crystal & system & theory & remark & result \\
\hline
S substituting for Si at the coincidence interface of tetragonal MoSi2(110) with Si-terminated 3C-SiC(111) & one solute atom per 0.71 nm², matched at 4:9 surface cells, rotated by 0.1°, SiC strained by -2% and -2.3% & r2SCAN meta-GGA & not checked against measurements; an idealized interface, with no sites tried inside the SiC; includes a transfer of charge that parted faces wouldn't have & free-surface segregation energy from a substitutional site in bulk MoSi2 (negative if bound) (solute on the SiC fracture surface) -3.35 eV \\
Si substituting for Mo at the coincidence interface of tetragonal MoSi2(110) with Ti(0001) & one antisite atom per 0.71 nm², matched at 4:9 surface cells, rotated by 0.1°, Ti strained by 2.8% and 2.5% & r2SCAN meta-GGA & not checked against measurements; an idealized interface, with no sites tried inside the Ti; a lower, rearranged form isn't counted; the conductor would break within itself first & free-surface segregation energy from a substitutional site in bulk MoSi2 (negative if bound) (antisite atom on the Ti fracture surface) -4.69 eV \\
C_Si substitutional defect at the coincidence-site interface of tetragonal-phase MoSi$_2$(110) and Ti-terminated TiN(111) & one solute atom per 0.71 nm², matched at 4:9 surface cells, rotated by 0.1°, TiN strained by 0.9% and 0.6% & r2SCAN meta-GGA & not checked against measurements; an idealized interface, with no sites tried inside the TiN; the conductor would break within itself first & free-surface segregation energy from a substitutional site in bulk MoSi2 (negative if bound) (solute on the MoSi2 fracture surface) -1.60 eV \\
S substituting for Si at the coincidence interface of tetragonal MoSi2(110) with bcc Ta(110) & one solute atom per 1.06 nm², matched at 3:7 surface cells, rotated by 24.7°, Ta strained by 1.4% and -3.1% & r2SCAN meta-GGA & not checked against measurements; an idealized interface, with no sites tried inside the Ta; the conductor would break within itself first & free-surface segregation energy from a substitutional site in bulk MoSi2 (negative if bound) (solute on the MoSi2 fracture surface) -2.73 eV \\